crystal	system	method	remark	result
surface reaction CH2C(O)CHCHCHC(ads) + O(ads) → CH2C(O)CCHCHC(ads) + OH(ads) on Pt(111)	-	RPBE//rev-vdW-DF2	not checked against measurements	ΔE$_{rxn}$ (species adsorbed separately) -0.14 eV
CH$_{2}$CF$_{2}$(ads) → CHCF$_{2}$(ads) + H(ads) on the Rh(100) surface	-	rev-vdW-DF2	not checked against measurements	ΔE$_{rxn}$ (species adsorbed separately) -0.04 eV
bare Ta(110)	reaction NMe2* + H* → HNMe2 (ligand's removal by adsorbed hydrogen; following HNMe2 → NMe2* + H*), 1.23 nm² cell	rev-vdW-DF2//r2SCAN+rVV10	not checked against measurements	E$_{rxn}$ to fully separated products 2.30 eV; reaction energy to the adsorbed products, before desorption 1.07 eV; energy needed to release the adsorbed product into the gas phase 1.23 eV
ZrSiO$_{4}$ glass	reaction Zr-O + NH3 → Zr-NH2 + H-O of one molecule with one Zr-O bond, one 1.93 Å bond screened for low saddle-point and product energies, nearest neighbours 7 O for the attacked Zr and 2 Zr for the leaving O, whose bond angle is 116°	r2SCAN+rVV10	this method missed its lab check on reaction energies; a learned potential made the glass; other bonds change too; the search is unsure in glasses with a metal; the attacked bond doesn't fully break	reaction energy ΔE referenced to the isolated molecule and the bare glass, negative if favorable -0.77 eV
splitting of surface-bound SiH$_{2}$I$_{2}$ into adsorbed SiH$_{2}$I and one iodine adatom on the silicon-terminated (111) face of NiSi$_{2}$ precovered with 8.7 chlorine atoms per square nanometer	1.15 nm² of surface per periodic cell	RPBE//rev-vdW-DF2	not checked against measurements; the surface itself rearranges; the layer rearranges into a higher form than its reference, and a lower one may exist; an adsorbed state may be short-lived	ΔE$_{rxn}$ (species adsorbed separately) 2.97 eV
SiBrN(CH$_{3}$)$_{2}$* decomposition to SiN(CH$_{3}$)$_{2}$* + Br* on the Si termination of C49-TiSi$_{2}$(021) in the a < c < b cell setting	-	rev-vdW-DF2	not checked against measurements	ΔE$_{rxn}$ (species adsorbed separately) -0.54 eV
InN(11$\bar{2}$0) clean surface	reaction In(CH3)3(g) → In(CH3)2* + CH3* (dissociative adsorption; In(CH3)2 goes to the N atom and CH3 to the In atom) at two bonded surface atoms (bare In and bare N), cell cross-section 1.40 nm² parallel to the surface	RPBE//r2SCAN+rVV10	not checked against measurements	reaction energy ΔE, separated reactants → product -0.74 eV
the reaction SiFN(CH3)2* → SiN(CH3)2* + F* on Si-terminated HfSi(210) (axes b < c < a)	-	r2SCAN+rVV10//rev-vdW-DF2	not checked against measurements	ΔE$_{rxn}$ (species adsorbed separately) -0.03 eV